Calculated properties

HfZrO₄ in Pc, W-Al pair (W_Hf–Al_Zr), polar orthorhombic phase, Hf and Zr in alternate (001) planes, charge -3, spin 1, about C1 symmetry, nucleus: Al with 6 O at 1.83 to 2.09 Å, part of the defect, 3.66 Å from the atom with the most spin by DD-PBE0 on HSE06 geometries (remark: the isotropic part lacks core polarization) → isotropic component of the aluminum-27 hyperfine interaction 13.8 MHz, ²⁷Al anisotropic hyperfine constant b (A∥ = a + 2b) 0.88 MHz